SnAg3Mg4 (space group No. 166), (11-20) face, 7.1 Å thick by DFT-r2SCAN => work function φ 3.90 eV
GeSi2O6 (space group C2/c), (010) surface, 11.1 Å film by vdW-DF3-opt1 => CBM depth below vacuum 3.62 eV
Ru2BaBP (space group No. 107) by PET-OMAD-S (machine-learned potential) (remark: without LO-TO splitting) => highest phonon wavenumber at q = 0 (without LO–TO splitting) 540 1/cm
Zn2Pd3Pt2 (space group No. 12), (1 0 0) face, 13.1 Å thick by DFT-HSE06 => calculated bandgap 0.00 eV
VCs3O2S2 (space group No. 44), (1 0 0) face, 13.0 Å thick by DFT-HSE06 (remark: doubtful: it includes the strain energy of another functional's geometry) => surface energy per unit area 0.01 J/m2
TiTaAlN (space group P-6m2), (11-20) surface, 6.0 Å film by DFT-r2SCAN => mean nearest-neighbor separation 2.192 Å, film thickness measured between the outermost atomic centers 4.505 Å, separation of the closest pair of atoms 1.935 Å
NbNiP2 (space group No. 194), (10-10) face, 11.6 Å thick by DFT-r2SCAN => work function φ 4.97 eV
ZnSc3N (space group No. 167) by DFT-PBEsol => lattice parameter along the a axis 6.136 Å, c 15.08 Å, mass density 4.341 g cm⁻³, mean nearest-neighbor separation 2.307 Å, average distance from Zn to its 3 nearest neighbors 2.766 Å
MoTi3C3 (space group No. 63), (0 0 1) face, 10.7 Å thick by DFT-HSE06 => calculated bandgap 0.00 eV
Au5AgLa2Ca (space group No. 38) by DFT-HSE06 => calculated bandgap 0.00 eV
Au2Zr (space group No. 139), (1 0 0) face, 5.3 Å thick by DFT-HSE06 (remark: doubtful) => near-Fermi-level density of states (DOS, window half-width ≈ 0.2 eV) 0.410 states/eV per atom
GaMnGe (space group No. 139), (0 0 1) face, 17.2 Å thick by DFT-PBEsol => surface energy per unit area 1.33 J/m2
SrCuAs (space group P63/mmc), (11-20) surface, 8.4 Å film by r²SCAN+SOC (remark: doubtful: it includes the strain energy of another functional's geometry) => surface energy per unit area 0.94 J/m2
AuPd2Si4 (space group No. 166) by DFT-PBEsol => ΔHf -0.27 eV atom⁻¹
Cu2RuBa3O9 (space group No. 164) by DFT-r2SCAN => lattice parameter along the a axis 5.630 Å, c 6.976 Å
ReUB3 (space group No. 194), Sc_U center, 1 out of 12 by DFT-r2SCAN => substitution energy E_sub 0.13 eV
gamma-MoC (space group No. 187), Sn_Mo center, 1 out of 18 by vdW-DF3-opt2 => substitution energy E_sub 5.43 eV
Zr2TaGe2 (space group P4/mbm), neutral Ta vacancy, 40-atom cell by DFT-r2SCAN => near-Fermi-level density of states (DOS, window half-width ≈ 0.4 eV) 0.483 states/eV per atom
Al2Pt3 (space group No. 194), (0001) face, 13.0 Å thick by DFT-r2SCAN => mean nearest-neighbor separation 2.534 Å, film thickness measured between the outermost atomic centers 10.57 Å, separation of the closest pair of atoms 2.471 Å
AlInSe2 (space group No. 140), (1 0 0) face, 8.1 Å thick by DFT-PBEsol => calculated bandgap 0.00 eV
WMn2Si (space group Fm-3m), (110) surface, 8.1 Å film by HISS (remark: doubtful: it includes the strain energy of another functional's geometry) => surface energy per unit area 2.03 J/m2
Ag4Au3 (space group No. 71), (0 1 0) face, 10.2 Å thick by HSE12s => near-Fermi-level density of states (DOS, window half-width ≈ 0.2 eV) 0.235 states/eV per atom
Sc2CrC2 (space group C2/m), V substituting for Cr, 1 in 6 by DFT-r2SCAN => near-Fermi-level density of states (DOS, window half-width ≈ 0.4 eV) 0.562 states/eV per atom
HfNb4N5 (space group I4/m) by DFT-PBEsol => near-Fermi-level density of states (DOS, window half-width ≈ 0.4 eV) 0.312 states/eV per atom